Simulation summary

Crystal, Space group, Case, Functional, Remark, Compression modulus [GPa], measured
neptunium (Np), No. 229, -, LDA+SOC, -, 206, "Np (α, Pnma): bulk modulus = 118 GPa (298 K, high-pressure X-ray diffraction)"
calcium nickel nitride (CaNiN), No. 131, -, DFT-r2SCAN, -, 117, -
KTlI2, R-3m, -, DFT-r2SCAN, -, 14, -
Ta2NiBr12, No. 2, -, rVV10, -, 24, -
SnAu4La, No. 216, -, PET-OMat-S (machine-learned potential), -, 94, -
ZrTa2Fe3, P4/mmm, -, PET-OMat-S (machine-learned potential), -, 185, -
CaLu2O4, Fd-3m, -, DFT-r2SCAN, -, 130, -
MgNbPt2, P4/mmm, -, PET-OMAD-S (machine-learned potential), -, 162, -
Al2NiCo2Ru, No. 156, -, DFT (LDA), doubtful, 227, -
Pb3Nb2TiO9, P-3m1, on the lattice of Ba3Nb2TiO9, MACE-MPA-0 (machine-learned potential), -, 139, -
Al4Cu3Ru, No. 65, -, MACE-MPA-0 (machine-learned potential), -, 149, -
ordered CsSrAs0.5Sb0.5, No. 99, -, DFT-r2SCAN, -, 17, -
sodium aluminum double tungstate (NaAlW2O8), No. 164, -, DFT-PBEsol, -, 55, -
CdPd6Pt, No. 123, -, PET-OMat-S (machine-learned potential), -, 156, -
GdRhGa, P-62m, -, MACE-MPA-0 (machine-learned potential), -, 91, -
Pt3Hf5, No. 115, -, PET-MAD-S 1.6 (machine-learned potential), -, 153, -
Li7Au2, P-31m, -, DFT-HSE06, -, 28, -
In2Cu2Mg3, No. 166, -, MACE-MPA-0 (machine-learned potential), -, 51, -
Al2CrNb3Si2, No. 156, -, DFT-r2SCAN, -, 136, -
Ni2La2O7, No. 227, -, DFT-r2SCAN, -, 178, -
ordered SnS0.2Se0.8, No. 12, -, DFT-PBEsol, -, 57, -
MgSiCl6, No. 148, -, PET-MAD-S 1.6 (machine-learned potential), -, 36, -
LaGa2Si2, P-3m1, -, DFT-PBEsol, -, 76, -
Y4NO3, No. 221, -, DFT-PBEsol, -, 169, -
ordered BeHgSe1.5Te0.5, No. 8, -, PET-OMat-S (machine-learned potential), -, 48, -
BiAg3Se4, No. 215, -, DFT-PBEsol, -, 55, -
In9PdNi5, No. 157, -, DFT-PBEsol, -, 111, -
PdAuSb2, P-3m1, at 2 GPa, DFT-PBEsol, -, 118, -
HfMgLaAs3, No. 11, -, PET-MAD-S 1.6 (machine-learned potential), -, 65, -
PdCoFeMn, No. 119, -, DFT-PBEsol, not the ground state, 183, -
Pd2ZrMg, No. 225, -, DFT (LDA), -, 147, -
TaRh, P21/m, -, DFT-HSE06, -, 251, -